First-principles data

According to r2SCAN, a nearest-neighbor Ga_{Al}–Hᵢ pair in wurtzite AlN (charge state -1) (remark: such values missed their lab check) has a N 1s binding-energy shift from the defect-free crystal in the initial-state approximation (average of 2 atoms 1.7 Å from the defect center) of -0.43 eV, an initial-state N 1s BE shift vs. pristine bulk (one atom, 2.4 Å from defect center) of -0.90 eV, an initial-state N 1s ΔBE referenced to the defect-free host (1 atom, distance to defect center 2.8 Å, algebraic minimum over 2 nonequivalent sites at that distance) of -0.61 eV, an initial-state chemical shift of the nitrogen 1s binding energy, referenced to the perfect lattice, for the atom with the higher value of 2 distinct kinds lying 2.8 Å from the centre of the defect of -0.20 eV, an initial-state N 1s BE shift vs. pristine bulk (one atom, 3.0 Å from defect center) of -0.19 eV and a N 1s binding-energy shift from the defect-free crystal in the initial-state approximation (average of 2 atoms 3.3 Å from the defect center) of -0.90 eV.

At the r2SCAN level, As on N's site next to P on N's site in wurtzite GaN (P63mc) (charge +2) (remark: such values missed their lab check) shows a N 1s binding-energy shift from the defect-free crystal in the initial-state approximation (average of 2 atoms 2.9 Å from the defect center) of 0.55 eV, a N 1s binding-energy shift from the defect-free crystal in the initial-state approximation (average of 2 atoms 3.1 Å from the defect center) of 0.92 eV, an initial-state N 1s BE shift vs. pristine bulk (one atom, 3.5 Å from defect center) of 0.62 eV, an initial-state N 1s BE shift vs. pristine bulk (one atom, 3.6 Å from defect center) of 0.60 eV, an initial-state N 1s BE shift vs. pristine bulk (one atom, 3.7 Å from defect center) of 0.71 eV and an initial-state N 1s BE shift vs. pristine bulk (one atom, 4.7 Å from defect center) of 0.97 eV.

According to r2SCAN, a nearest-neighbor Ti_{Si}–V_{N} pair in β-Si₃N₄ (P6₃/m) (charge q = -1, host site N (CN 3, d(N–Si) = 1.73 Å)) (remark: such values missed their lab check) has an initial-state N 1s BE shift vs. pristine bulk (one atom, 3.4 Å from defect center) of -0.54 eV.

According to r2SCAN, Sn_{Si} in sinoite (Si₂N₂O) (charge state 0) (remark: such values missed their lab check) has an initial-state N 1s BE shift vs. pristine bulk (one atom, 5.0 Å from defect center) of 0.11 eV.